Computed values

Within r2SCAN ΔSCF on r2SCAN+rVV10 geometries, a Si atom (in C3H9Si; bonded to 3 C, and to Si of the surface) of reacted SiMe3Cl (split into C3H9Si (on Si) and Cl (on Si)) on clean Si(111)(2×2), adatom–rest-atom model (adsorbed at an areal density of 0.65/nm²) (remark: its lab check passed, but had no case like this; the real surface's full reconstruction is left out; other products may be lower) is found to have a core-level Si 2p3/2 binding energy (from the vacuum level of the adsorbate-free surface, calibrated to one measured line) of 104.61 eV, a core-level Si 2p3/2 binding-energy shift (relative to the substrate's own line) of 0.53 eV, an initial-state part of the Si 2p3/2 shift (relative to the substrate's own line) of -0.52 eV and a final-state (screening) part of the Si 2p3/2 shift (relative to the substrate's own line) of 1.05 eV. Within r2SCAN ΔSCF on r2SCAN+rVV10 geometries, a surface Si atom (bonded to 3 O, and to S of the adsorbate; 1.0 Å below the adsorbate-free surface's top heavy atom) beside reacted atomic S (turned into HOS (with OH from the slab, on Si)) on hydroxylated α-quartz SiO$_2$(0001) (9.7 geminal OH/nm²) (adsorbed at an areal density of 0.70/nm²) (remark: its lab check passed, but had no case like this; other products may be lower) is found to have a core-level Si 2p3/2 binding energy (from the vacuum level of the adsorbate-free surface, calibrated to one measured line) of 108.24 eV, a core-level Si 2p3/2 binding-energy shift (relative to the substrate's own line) of -0.45 eV, an initial-state part of the Si 2p3/2 shift (relative to the substrate's own line) of -0.17 eV and a final-state (screening) part of the Si 2p3/2 shift (relative to the substrate's own line) of -0.28 eV. Within PBEsol ΔSCF on r2SCAN+rVV10 geometries, a Si atom (bonded to 3 Cl and Si) of intact adsorbed Si2Cl6 on clean m-HfO$_2$($\bar{1}$11) (adsorbed at an areal density of 0.76/nm²) (remark: its lab check passed, but had no case like this; at best metastable, as a reacted form is lower) is found to have a core-level Si 2p3/2 binding energy (from the vacuum level of the adsorbate-free surface, calibrated to one measured line) of 107.47 eV.